trigonal InAl$_{5}$N$_{5}$Sb [P3m1], +2% biaxial strain in (0001), no Poisson relaxation / MACE-MPA-0 (machine-learned potential) / strain-induced change in total energy 10.82 meV atom⁻¹ / mean biaxial stress (tension positive) 6.117 GPa
cubic Si$_{3}$Ge$_{5}$ [P$\bar{4}$3m], +1% biaxial strain in (001), no Poisson relaxation / DFT (LDA) / strain-induced change in total energy 2.523 meV atom⁻¹ / mean biaxial stress (tension positive) 1.882 GPa
tetragonal Sc$_{3}$In$_{2}$N$_{5}$ [I4/mmm], ε$_{biax}$ = +3% in the (001) plane / MACE-MPA-0+D3(BJ) (machine-learned potential) / strain-induced change in total energy 23.34 meV atom⁻¹ / mean biaxial stress (tension positive) 9.939 GPa
cubic CdHg$_{3}$Se$_{4}$ [P$\bar{4}$3m], -1.5% biaxial strain in (001), no Poisson relaxation / PET-MAD-S 1.6 (machine-learned potential) / strain-induced change in total energy 4.176 meV atom⁻¹ / mean biaxial stress (tension positive) -1.567 GPa
hexagonal CaAgAs [P$\bar{6}$2m], +1.6% biaxial strain in (0001), no Poisson relaxation / PBE+D3(BJ) / strain-induced change in total energy 5.161 meV atom⁻¹ / mean biaxial stress (tension positive) 2.381 GPa
orthorhombic Na$_{4}$Au$_{2}$SbAs [Amm2], +1.5% biaxial strain in (100), no Poisson relaxation / PET-OMAD-S (machine-learned potential) / strain-induced change in total energy 2.043 meV atom⁻¹ / mean biaxial stress (tension positive) 0.908 GPa
tetragonal RuCoAl$_{2}$ [P4/mmm], uniaxial strain ε = +1% along [110] / PET-OMat-S (machine-learned potential) / strain-induced change in total energy 0.938 meV atom⁻¹ / stress along the uniaxial loading direction (positive for tension) 2.332 GPa
monoclinic Ga$_{2}$AlN$_{3}$ [Cc], ε$_{biax}$ = -1% in the (001) plane / PET-MAD-S 1.6 (machine-learned potential) / strain-induced change in total energy 3.298 meV atom⁻¹ / mean biaxial stress (tension positive) -4.880 GPa
tetragonal Pb$_{2}$HfSnO$_{6}$ [I4/m], ε$_{biax}$ = +0.8% in the (100) plane / DFT-PBEsol / strain-induced change in total energy 1.433 meV atom⁻¹ / mean biaxial stress (tension positive) 2.340 GPa
monoclinic MgCdZn$_{2}$O$_{4}$ [Pm], ε$_{biax}$ = -0.8% in the (001) plane / SevenNet-l3i5 (machine-learned potential) / strain-induced change in total energy 0.778 meV atom⁻¹ / mean biaxial stress (tension positive) -1.154 GPa
gallium(III) nitride (GaN), under uniaxial strain of +2% in the [0001] direction, other dimensions fixed / DFT-PBEsol / strain-induced change in total energy 5.146 meV atom⁻¹ / stress along the uniaxial loading direction (positive for tension) 7.404 GPa
CdMnO2 [C2/m], -0.8% uniaxial strain along [100] / PBE+U (remark: doubtful) / strain-induced change in total energy 0.371 meV atom⁻¹ / stress along the uniaxial loading direction (positive for tension) -1.314 GPa
zinc-blende InAs [F-43m], +2% uniaxial strain along [111] / DFT-PBE / strain-induced change in total energy 2.953 meV atom⁻¹ / stress along the uniaxial loading direction (positive for tension) 1.600 GPa
orthorhombic Ta$_{2}$WMo$_{2}$ [Fmmm], uniaxial strain ε = -1.6% along [001] / EAM (force field) / strain-induced change in total energy 3.676 meV atom⁻¹ / stress along the uniaxial loading direction (positive for tension) -4.433 GPa
rock-salt ScSb [Fm-3m], +2% uniaxial strain along [001] / SevenNet-0 (machine-learned potential) / strain-induced change in total energy 2.524 meV atom⁻¹ / stress along the uniaxial loading direction (positive for tension) 1.534 GPa
ZnNi2O4 [Imma], -1.5% uniaxial strain along [100] / MACE-MPA-0 (machine-learned potential) (remark: doubtful) / strain-induced change in total energy -0.918 meV atom⁻¹ / stress along the uniaxial loading direction (positive for tension) 0.379 GPa
monoclinic Pb$_{6}$SSe$_{2}$Te$_{3}$ [C2/m], ε$_{biax}$ = +1.2% in the (001) plane / PET-OMAD-S (machine-learned potential) / strain-induced change in total energy 1.224 meV atom⁻¹ / mean biaxial stress (tension positive) 0.557 GPa
cadmium(II) telluride (CdTe), +1% biaxial strain in (110), no Poisson relaxation / DFT-PBE / strain-induced change in total energy 1.890 meV atom⁻¹ / mean biaxial stress (tension positive) 0.813 GPa
In4Te2SeS [P3m1], -1% uniaxial strain along [11-20] / PBE+D3(BJ) / strain-induced change in total energy 0.578 meV atom⁻¹ / stress along the uniaxial loading direction (positive for tension) -0.489 GPa
Ta2Si [I4/mcm], +1.5% biaxial strain in the (100) plane / PET-OMat-S (machine-learned potential) / strain-induced change in total energy 7.162 meV atom⁻¹ / mean biaxial stress (tension positive) 4.756 GPa
MgZnSiO4 [Imma], +2.4% uniaxial strain along [010] / DFT-PBEsol / strain-induced change in total energy 3.755 meV atom⁻¹ / stress along the uniaxial loading direction (positive for tension) 5.354 GPa
rock-salt indium(III) nitride, uniaxial strain ε = -0.8% along [001] / rSCAN / strain-induced change in total energy 0.444 meV atom⁻¹ / stress along the uniaxial loading direction (positive for tension) -2.115 GPa
rhombohedral Co$_{4}$NiSi$_{10}$ [R$\bar{3}$m], ε$_{biax}$ = -3% in the (10$\bar{1}$0) plane / PET-OMat-S (machine-learned potential) / strain-induced change in total energy 21.04 meV atom⁻¹ / mean biaxial stress (tension positive) -8.692 GPa
AuHgPb8 [C222], -3% biaxial strain in the (010) plane / vdW-DF-cx (remark: doubtful: it includes the strain energy of another functional's geometry) / strain-induced change in total energy -4.555 meV atom⁻¹